* monoclinic GeSe<sub>6</sub>Sn<sub>5</sub> (010) surface in C2/m, 18.7 Å slab: DFT-PBEsol γ<sub>surf</sub> 0.36 J m-2
* tetragonal HKRb<sub>2</sub>Te in P4/mmm: DFT-HSE06 computed largest energy gap near the Fermi level 3.217 eV, computed ε(lowest unoccupied) − ε(highest occupied) 3.217 eV